DFT results

## ZnAl$_2$Te$_4$(100) on top of AlGaAs$_2$(100) [zincblende (110)]
r²SCAN+rVV10 with HSE06 band edges results
valence offset (film less substrate): -0.66 eV
conduction offset (film less substrate): -0.21 eV

## Ca$_4$Sb$_2$O(001) on top of hexagonal GaN(10$\bar{1}$0)
r²SCAN+rVV10 with HSE06 band edges results
valence offset (film less substrate): 1.87 eV
conduction offset (film less substrate): 0.04 eV